Computed values

[r²SCAN+U] BiMn2PaO8 (I-4m2): electron density of states mass = 10 m_e, effective density of conduction states at 300 K = 8.2e+20 per cm³, distance to the next conduction band of its spin = 0.04 eV, hole mass = 1.8 m_e, hole density of states mass = 2.5 m_e, effective density of valence states at 300 K = 9.7e+19 per cm³